At the DFT (r2SCAN) level, a V_O+NH defect near the interface of a GeO2 layer on Ge(001) (distance from interface 1 into the amorphous GeO2: 0.4 Å) (remark: one site in one model; this method missed its lab check) shows a N-H bond length (charge state 0) of 1.018 Å, a harmonic N-H stretch wavenumber (charge state 0) of 3473 cm-1, an anharmonic N-H stretch wavenumber (charge state 0) of 3326 cm-1, a harmonic N-D stretch wavenumber (charge state 0) of 2538 cm-1 and an anharmonic N-D stretch wavenumber (charge state 0) of 2459 cm-1.
According to DFT (r2SCAN), a C dangling bond (backed by three C, a C on a Si site of the top layer) with added NH2 near the interface of SiO2 on the polar faces of 4H-SiC (model 4) (1.1 Å into the 4H-SiC from interface 1, the Si face, (0001), of 4H-SiC against SiO2) (remark: one site in one model; its depth differs with its charge; this method missed its lab check) has a N-H bond length (charge state 0) of 1.010 Å, a harmonic N-H stretch wavenumber (charge state 0) of 3574 cm-1, an anharmonic N-H stretch wavenumber (charge state 0) of 3431 cm-1, a harmonic N-D stretch wavenumber (charge state 0) of 2612 cm-1 and an anharmonic N-D stretch wavenumber (charge state 0) of 2535 cm-1.
At the DFT (r2SCAN) level, a Si dangling bond (backed by three Si) with added NH2 near the interface of HfO2 on Si(001) (0.7 Å into the Si from interface 2, the lower (001) face of Si against HfO2) (remark: one site in one model; the passivant also bonds to other atoms; its depth differs with its charge; this method missed its lab check) shows a N-H bond length (charge state 0) of 1.023 Å, a harmonic N-H stretch wavenumber (charge state 0) of 3415 cm-1, an anharmonic N-H stretch wavenumber (charge state 0) of 3265 cm-1, a harmonic N-D stretch wavenumber (charge state 0) of 2495 cm-1 and an anharmonic N-D stretch wavenumber (charge state 0) of 2415 cm-1.